First-principles data

Within PBEsol, In<sub>Cu</sub>[0] (site 3 of 4) in Cu<sub>7</sub>InO<sub>4</sub> [C2/m] (24-atom supercell, elemental reference states) (remark: doubtful: it includes the strain energy of another functional's geometry) is found to have a defect formation energy of -0.30 eV.

V<sub>Fe</sub>[0] in NiFeZnO<sub>4</sub> [Imma] (28-atom supercell, elemental reference states) was studied in PBE, where its defect formation energy equals 3.82 eV.

V<sub>Mo</sub>[0] (site 3 of 3) in TaMo<sub>3</sub>S<sub>6</sub>Se<sub>2</sub> [P3m1] (36-atom supercell, elemental reference states) was studied in LDA (remark: doubtful: it includes the strain energy of another functional's geometry), where its defect formation energy equals 6.84 eV.

Within PBE, B<sub>i</sub>[0] in B20 CoSi [P2<sub>1</sub>3] (32-atom cell, Co-rich growth conditions) (remark: doubtful: it includes the strain energy of another functional's geometry) is found to have a defect formation energy of 3.50 eV.

Hf<sub>Ge</sub>[0] in TiHfGeSi<sub>3</sub> [C2] (36-atom supercell, elemental reference states) was studied in PET-OMat-S (machine-learned potential), where its defect formation energy equals 0.84 eV.

A neutral Pd interstitial in PtPdTe2Se2 [P3m1] (36-atom cell, from the pure elements) was studied in PBEsol, where its defect formation energy equals 0.19 eV.

Within PBEsol, V<sub>Mg</sub>[0] (site 2 of 3) in ZnMg<sub>5</sub>O<sub>6</sub> [Cmmm] (24-atom supercell, elemental reference states) is found to have a defect formation energy of 8.17 eV.

Within PBE, a neutral N vacancy (next to 2 In and 4 Sc) in Sc4InN5 [C2/m] (30-atom cell, from the pure elements) is found to have a defect formation energy of 2.14 eV.